DFT results

[HSE12] Ti10Ga3As3 in P-62m, neutral Ga-on-Ti antisite (next to 3 As, 3 Ga and 2 Ti), 48-atom cell: density of states within about 0.4 eV of the Fermi level = 0.389 states/eV per atom
[AM05] Au1 Cu4 Zr1 in F4̄3m, cubic, neutral antisite Au on the Cu sublattice (AuCu), supercell of 24 atoms: density of states within about 0.4 eV of the Fermi level = 0.441 states/eV per atom
[optB88-vdW] Hf2 Se8 Ta1 Ti1 in P2/m, monoclinic, Bi replacing Hf (BiHf) (site 1 of 2), site fraction 1/4: density of states within about 0.4 eV of the Fermi level = 0.499 states/eV per atom
[HSE06+D3(BJ)] Nb2 S8 Ta1 W1 in R3m, rhombohedral: density of states within about 0.4 eV of the Fermi level = 0.442 states/eV per atom
[r²SCAN] Br3 Cl1 I2 Rb2 W1 in Fmm2, orthorhombic: density of states within about 0.4 eV of the Fermi level = 0.804 states/eV per atom
[GGA-PBEsol] Rh4 Sb3 Sr2 Y1 in P4̄m2, tetragonal, neutral interstitial Sr (Srᵢ), supercell of 30 atoms (remark: doubtful: the average over energy may be far from the value at the Fermi level itself, and can even change the other way): density of states within about 0.4 eV of the Fermi level = 0.579 states/eV per atom
[HSE] ordered Hf₀.₆₂₅Zr₀.₃₇₅C in P3m1, trigonal, W replacing Zr (WZr) (site 2 of 3), site fraction 1/9: density of states within about 0.4 eV of the Fermi level = 0.230 states/eV per atom
[MS-B86bl] Hf3 Te2 in I4/mmm, tetragonal, Na replacing Hf (NaHf) (13-fold site), site fraction 1/15: density of states within about 0.4 eV of the Fermi level = 0.526 states/eV per atom
[r²SCAN] In3 Pt1 Y4 in P4/mmm, tetragonal, Pd replacing Pt (PdPt), site fraction 1/4: density of states within about 0.4 eV of the Fermi level = 0.569 states/eV per atom
[HISS] Ge1 In1 Mg2 Sr1 in I4mm, tetragonal, neutral Sr vacancy defect (VSr), supercell of 25 atoms: density of states within about 0.4 eV of the Fermi level = 0.218 states/eV per atom
[HSE] Al3 Fe1 Si2 Zr3 in P6̄2m, hexagonal: density of states within about 0.4 eV of the Fermi level = 0.420 states/eV per atom
[GGA-PBEsol] Ca1 In1 N1 Sr1 in Cmcm, orthorhombic, Pb replacing Ca (PbCa), site fraction 1/8: density of states within about 0.4 eV of the Fermi level = 0.331 states/eV per atom
[r2SCAN+rVV10] Pd13Al9 in P-3m1, Co substituting for Pd (site 1 of 4), 1 in 26: density of states within about 0.4 eV of the Fermi level = 0.292 states/eV per atom, spin polarisation near the Fermi level = -1.94 %, net spin moment of the cell = 2.043 μB, largest spin moment on one atom = 2.019 μB
[HSE] Zr5Pb3Te in P63/mcm, neutral Zr vacancy (8-fold site), 36-atom cell: density of states within about 0.4 eV of the Fermi level = 0.450 states/eV per atom
[r²SCAN] A15 Mo₃Si, Ag replacing Mo (AgMo), site fraction 1/24 (remark: doubtful: the average over energy may be far from the value at the Fermi level itself, and can even change the other way): density of states within about 0.4 eV of the Fermi level = 0.496 states/eV per atom
[r²SCAN] Pd3 Se2 in R3, rhombohedral, S replacing Se (SSe), site fraction 1/14: density of states within about 0.4 eV of the Fermi level = 0.380 states/eV per atom
[GGA-PBEsol] Ge1 Si4 Sn1 in P3̄m1, trigonal, neutral Si vacancy defect (VSi) (site 3 of 4), supercell of 36 atoms: density of states within about 0.4 eV of the Fermi level = 0.198 states/eV per atom
[HISS] Cu1 Pt4 in C2/m, monoclinic, Cd replacing Cu (CdCu), site fraction 1/6 (remark: doubtful: the average over energy may be far from the value at the Fermi level itself, and can even change the other way): density of states within about 0.4 eV of the Fermi level = 0.510 states/eV per atom
[TM] Cu1 Ga2 In1 O4 in C2/m, monoclinic, neutral antisite Ga on the Cu sublattice (GaCu), supercell of 32 atoms: density of states within about 0.4 eV of the Fermi level = 0.155 states/eV per atom
[optB88-vdW] CuGePSe in R3m, neutral P-on-Se antisite, 28-atom cell: density of states within about 0.4 eV of the Fermi level = 0.228 states/eV per atom
[r2SCAN+SOC] Ir1 Mg1 Pt1 Sc1 in P4mm, tetragonal: density of states within about 0.4 eV of the Fermi level = 0.224 states/eV per atom
[r2SCAN+SOC] Pd1 S6 Ta2 in C2/m, monoclinic, W replacing Ta (WTa), site fraction 1/6: density of states within about 0.4 eV of the Fermi level = 0.157 states/eV per atom
[DFT-LDA] Ag1 Au1 Ca6 in I4/mmm, tetragonal: density of states within about 0.4 eV of the Fermi level = 0.925 states/eV per atom
[r²SCAN] Sn5Se5S in C2/m: density of states within about 0.4 eV of the Fermi level = 0.385 states/eV per atom